First-principles data

Si vacancy with added 3 H near the interface of SiO2 on 4H-SiC(11-20), interface 1, 2.3 Å inside the 4H-SiC by HISS (remark: one site in one model; not checked against measurements) -> binding energy (positive if bound) relative to 3 free H atoms (Fermi level at the CBM of 4H-SiC) 11.71 eV
a Ga vacancy with added 3 H near the interface of Al2O3 on GaN(0001), 0.8 Å into the GaN from interface 1, the Ga face, (0001), of GaN against Al2O3 by HSE (remark: one site in one model; the defect moves or rebonds away from this site; includes a wider rearrangement of the stack; an unsure charge correction; not checked against measurements) -> binding energy (positive if bound) relative to 3 free H atoms (charge +4 before and after) 11.01 eV